DFT results

Formula	Symmetry	System	Functional	Remark	Result
(001)-oriented La2(HPO3)3·H2O surface	C2/c	top layer H, then O, from the bulk band edges	HSE	-	E_vac − E_CBM 1.01 eV
HfCrP	Pnma	-	r²SCAN	-	volume per atom 14.8 Å3/atom
Hf3Cu4Si2	P-62m	isolated P impurity	r²SCAN	it replaces Si	solution energy referenced to the solute chemical potential at saturation 0.17 eV; volume difference relative to the pure host -2.0 Å³ per solute atom
Y3BiO7	P-1	interstitial O, in equilibrium with the phases into which the crystal would decompose	r²SCAN with HSE06 band edges	-	E_form (EF at midgap) 1.29 eV